First-principles data

With DFT (PBE), we obtain for Sc2B3C5 in Pmc21 a ρ of 3.34 g/cm³, a decomposition energy ΔE<sub>d</sub> (compound minus competing phases) of 23 meV/atom, a cohesive energy (E<sub>coh</sub>) of 7.04 eV per atom and a DOS at the Fermi level of 0.19 per eV per atom.